First-principles data

a Ge dangling bond (backed by three Si) near the interface of SiO2 on relaxed Si0.75Ge0.25(001), 0.5 Å into the Si0.75Ge0.25 from interface 2, total charge 0, reaction: Ge• + HF → Ge-F + H by HSE06 + transition-state theory with a kT/h prefactor (remark: one path at one site in one model; the released atom ends up bonded, not free; the products have a lower arrangement; not checked against measurements) -> common logarithm of the zero-point-corrected back-reaction rate in s⁻¹ at 125 °C -2.6, common logarithm of the zero-point-corrected back-reaction rate in s⁻¹ at 400 °C 4.0
SiO2 on Si(001) (model 2), Si dangling bond (backed by three Si, a model of the Pb1 centre) near the interface, 1.1 Å into the Si from interface 2, total charge 0, reaction: Si• + HF → Si-F + H by LC-ωPBE + transition-state theory with a kT/h prefactor (remark: one path at one site in one model; the released atom ends up bonded, not free; an end point may not be fully relaxed; the products have a lower arrangement; not checked against measurements) -> common logarithm of the zero-point-corrected back-reaction rate in s⁻¹ at 125 °C -6.6, common logarithm of the zero-point-corrected back-reaction rate in s⁻¹ at 400 °C 1.6
O vacancy near the interface of HfO<sub>2</sub> on SiO<sub>2</sub> on Si(110), 0.5 Å into the amorphous SiO2 from interface 1, the upper (110) face of Si against SiO2, total charge 0, reaction: Si-Si + HF → Si-F + H-Si by r²SCAN+rVV10 + transition-state theory with a kT/h prefactor (remark: one path at one site in one model; not checked against measurements) -> common logarithm of the zero-point-corrected back-reaction rate in s⁻¹ at 125 °C -18.2, common logarithm of the zero-point-corrected back-reaction rate in s⁻¹ at 400 °C -5.2
an N vacancy near the interface of pseudomorphic Al0.25Ga0.75N on GaN(0001), 4.2 Å into the GaN from interface 1, the Ga face, (0001), of GaN against Al0.25Ga0.75N, total charge +2, reaction: H in the N vacancy → the vacancy + H on a nearby anion by HISS + transition-state theory with a kT/h prefactor (remark: one path at one site in one model; the products have a lower arrangement; not checked against measurements) -> common logarithm of the zero-point-corrected back-reaction rate in s⁻¹ at 125 °C 2.4, common logarithm of the zero-point-corrected back-reaction rate in s⁻¹ at 400 °C 6.9
a Ga dangling bond (backed by three As) near the interface of HfO2 on GaAs(110), 1.0 Å into the GaAs from interface 1, the upper (110) face of GaAs against HfO2, total charge +1, reaction: Ga-H + H on an anion → bare Ga + H2 by HISS + transition-state theory with a kT/h prefactor (remark: one path at one site in one model; not checked against measurements) -> common logarithm of the zero-point-corrected back-reaction rate in s⁻¹ at 125 °C 8.1, common logarithm of the zero-point-corrected back-reaction rate in s⁻¹ at 400 °C 10.3
•As(Ga2As) dangling bond near the Al<sub>2</sub>O<sub>3</sub>/GaAs(001) interface with As termination, 1.2 Å into the GaAs from interface 1, the upper As-terminated (001) face of GaAs against Al2O3, total charge 0, reaction: among the atoms of As• + HCl, a step that breaks Cl-H and forms As-H by r²SCAN + transition-state theory with a kT/h prefactor (remark: one path at one site in one model; a more direct path may be much lower; not checked against measurements) -> common logarithm of the zero-point-corrected back-reaction rate in s⁻¹ at 125 °C -9.9, common logarithm of the zero-point-corrected back-reaction rate in s⁻¹ at 400 °C -0.4
a Si dangling bond (backed by three O) near the interface of SiO2 on the polar faces of 4H-SiC, 4.6 Å into the amorphous SiO2 from interface 1, the Si face, (0001), of 4H-SiC against SiO2, total charge 0, reaction: Si• + H2S → Si-SH + H by LC-ωPBE + transition-state theory with a kT/h prefactor (remark: one path at one site in one model; an end point may not be fully relaxed; not checked against measurements) -> common logarithm of the zero-point-corrected back-reaction rate in s⁻¹ at 125 °C 10.4, common logarithm of the zero-point-corrected back-reaction rate in s⁻¹ at 400 °C 11.7
Si DB backed by three O atoms near the Si<sub>0.5</sub>Ge<sub>0.5</sub>(001)/SiO<sub>2</sub> interface, Si<sub>0.5</sub>Ge<sub>0.5</sub> strained to Si, 3.6 Å into the amorphous SiO2 from interface 2, total charge 0, reaction: Si-H + NH3 → Si-NH2 + H2 by HISS + transition-state theory with a kT/h prefactor (remark: one path at one site in one model; an end point may not be fully relaxed; the products have a lower arrangement; not checked against measurements) -> common logarithm of the zero-point-corrected back-reaction rate in s⁻¹ at 125 °C -10.1, common logarithm of the zero-point-corrected back-reaction rate in s⁻¹ at 400 °C -0.5